First-principles data

## Ag<sub>2</sub>InGaSe<sub>2</sub>Te<sub>2</sub> in C2, (100) face, slab thickness = 6.2 Å
r²SCAN+D4 results
remark: doubtful: the cells may differ in a second way, such as a distortion that only some of them made, so their differences needn't come from the stated change
theoretical smallest direct gap: 1.162 eV

## W2Cr2CN3 in P-6m2
optB88-vdW results
density of states within about 0.4 eV of the Fermi level: 0.584 states/eV per atom

## L12 Pt<sub>3</sub>Sn, (111) face, slab thickness = 4.6 Å
mTASK results
work function: 4.76 eV

## SnGe<sub>4</sub>S<sub>2</sub>Te<sub>3</sub> in R3m, (11-20) face, slab thickness = 4.1 Å
DFT (LDA) results
electron affinity: 4.03 eV

## YSeF in P6<sub>3</sub>/mmc, (10-10) face, slab thickness = 7.0 Å
DFT-PBEsol results
electron affinity: 4.23 eV

## Ag<sub>3</sub>AsS<sub>4</sub> in Pmn2<sub>1</sub>, point defect Se<sub>S</sub> (site 1 of 3), 1 out of 16
MACE-MPA-0 (machine-learned potential) results
substitution energy: 0.04 eV

## Zr<sub>6</sub>MnIn<sub>2</sub> in P-62m
DFT-r2SCAN results
density of states within about 0.4 eV of the Fermi level: 1.029 states/eV per atom

## Ge5C in P-3m1, In substituting for Ge (site 4 of 5), 1 in 40
DFT-PBEsol results
theoretical gap between filled and empty levels: 0.000 eV

## In<sub>5</sub>GaAs<sub>5</sub>Sb in Cm, point defect V<sub>As</sub><sup>×</sup> (site 5 of 5), 36-atom host supercell, chemical potentials taken from the elemental phases
DFT-r2SCAN results
remark: doubtful
formation energy: 2.75 eV

## Y<sub>2</sub>GeO<sub>5</sub> in C2/c, point defect P<sub>Ge</sub>, 1 out of 4
DFT-HSE06 results
remark: doubtful: it includes the strain energy of another functional's geometry
substitution energy: 0.35 eV

## Sc<sub>3</sub>Pd<sub>2</sub> in R-3, point defect V<sub>Pd</sub><sup>×</sup>, cell size N<sub>atoms</sub> = 30
DFT-r2SCAN results
density of states within about 0.4 eV of the Fermi level: 1.039 states/eV per atom

## CrAl, (110) film, about 11 Å thick, with Zn for the outermost Al
DFT-PBEsol results
remark: doubtful
density of states within about 0.2 eV of the Fermi level: 0.718 states/eV per atom
spin polarisation near the Fermi level: 12.48 %
largest spin moment on one atom: 2.715 μB